Simulation summary

DFT (r2SCAN) gives a Bi-for-Se substitution in silver indium diselenide in R-3m (doped with 12.5% bismuth) a density of states within about 0.4 eV of the Fermi level of 0.303 states/eV per atom.
PBEsol+DMFT predicts that AgNiS2 in P63/mmc has a largest lasting moment of a d shell in the paramagnet of 0.288 μB, a largest instantaneous moment of a d shell of 1.151 μB and a mass enhancement of the quasiparticles of 1.381.
BEEF-vdW gives a neutral vacancy on the B sublattice in Sc2Co6B in Fm-3m (36 atoms per supercell, pure elements as reference) (remark: doubtful: it includes the strain energy of another functional's geometry) a formation energy of 1.16 eV.
BEEF-vdW gives Si substituting for Al (9-fold site) in RuAl3 in P42/mnm (1 in 24) (remark: doubtful: the moment doesn't fit the electron count, so bands are partly filled on this k-mesh) a net spin moment of the cell of 0.611 μB and a largest spin moment on one atom of 0.066 μB.
SevenNet-0 (machine-learned potential) gives the (001) facet of Ba2Au in Fd-3m (9.9 Å thick film) a surface energy of 0.17 J/m².
DFT (r2SCAN) gives the (100) surface of V3C in Pmmn (6.2 Å film) (remark: doubtful: the run may have ended in a false, metastable or unconverged electronic or spin state) a density of states within about 0.2 eV of the Fermi level of 0.832 states/eV per atom, a spin polarisation near the Fermi level of -13.37 % and a largest spin moment on one atom of 1.121 μB.
DFT (r2SCAN) gives Zn2Sn2PSb3 in C2 a lattice constant a of 13.71 Å, a lattice constant b of 6.165 Å and a lattice constant c of 6.143 Å.
hybrid DFT (HSE06) gives a Sr-for-Ba substitution in Ba2Cu6P3 in P-62m (1 out of 6) a substitution energy of 0.22 eV.
MACE-MPA-0 (machine-learned potential) predicts that KAuSeS in I4/m has a shear modulus (Hill average) of 5.61 GPa, a Young's modulus (Hill average) of 15.32 GPa, a highest zone-centre vibration of the computed cell of 301.9 cm⁻¹, an energy of mixing from KAuSe2 and KAuS2 in the P4/mbm structure of -1.536 meV/atom and a Poisson's ratio (Hill average) of 0.365.
TM gives a neutral Ni vacancy (site 3 of 3) in CoNi3Cu2Al6 in Amm2 (24-atom cell, from the pure elements) (remark: doubtful: it includes the strain energy of another functional's geometry) a formation energy of 1.41 eV.
hybrid DFT (HSE06) gives a thin film exposing the (0001) face of Rh2Pd3 (around 11 Å thick, {111} surface in the parent cubic setting, substitutional Cu on the outermost Rh sites) a density of states within about 0.2 eV of the Fermi level of 0.812 states/eV per atom.
DFT (r2SCAN) predicts that a Bi-for-Cd substitution in Cd2HgO3 in R-3m (1 out of 8) has a lattice constant a of 3.456 Å, a lattice constant c of 27.15 Å, a mean distance from the doped site to its 6 nearest neighbours of 2.374 Å and a change in volume per atom of 3.335 %.
hybrid DFT (HSE06) gives Ba4SnSi2Ge9 in Cm (remark: doubtful: it includes the strain energy of another functional's geometry) an energy of mixing from Ba4Sn3Ge9 and Ba4Si3Ge9 in the Cm structure of 4.573 meV/atom.
DFT (PBEsol) predicts that the (100) facet of B5N4P in I-4 (12.1 Å thick film) has a computed smallest direct gap of 0.902 eV.
rVV10 predicts that ordered GaTe0.5Se0.5 in P-1 has a lattice constant a of 4.014 Å, a lattice constant b of 6.924 Å and a lattice constant c of 17.01 Å.
hybrid DFT (HSE06) predicts that Mg3Y3LuCo2 in Pm has a density of states within about 0.4 eV of the Fermi level of 0.564 states/eV per atom and an energy of mixing from Mg3Y4Co2 and Mg3Lu4Co2 in the P2/m structure of -0.164 meV/atom.
hybrid DFT (HSE06) predicts that a neutral vacancy on the O sublattice in HfZrN2O in I4mm (25 atoms per supercell, pure elements as reference) (remark: doubtful: it includes the strain energy of another functional's geometry) has a formation energy of 6.66 eV.
SevenNet-l3i5 (machine-learned potential) predicts that a K-for-Sr substitution in Sr2Pt4GaAl3 in C222 (1 out of 6) (remark: doubtful: it relaxed to a cell whose proportions differ from the given one's by over 8%) has a substitution energy of 1.65 eV.
DFT (r2SCAN) gives Y2RuNi in Fm-3m a density of states within about 0.2 eV of the Fermi level of 0.533 states/eV per atom and a mean Fermi velocity of 4.180 10⁵ m/s.
DFT (PBEsol) gives a neutral Sb vacancy in CuSnSb2 in I-42d (32-atom cell, from the pure elements) a formation energy of 1.79 eV.
DFT (PBEsol) gives the (100) surface of Pb7S2Se2Te3 in P-1 (8.9 Å film) a surface energy of 0.43 J/m².
DFT (PBEsol) gives the (001) surface of Mn2Ni4Zn3 in C2/m (14.7 Å film) a magnetic moment of 0.81 μB per atom.
r2SCAN+SOC predicts that Y3IrPd2Al3 in P-62m (remark: doubtful: it includes the strain energy of another functional's geometry) has a formation energy of -0.95 eV per atom.
HISS predicts that the (100) facet of ZrPd6Au2 in C2/m (12.6 Å thick film) has a computed band gap of 0.00 eV.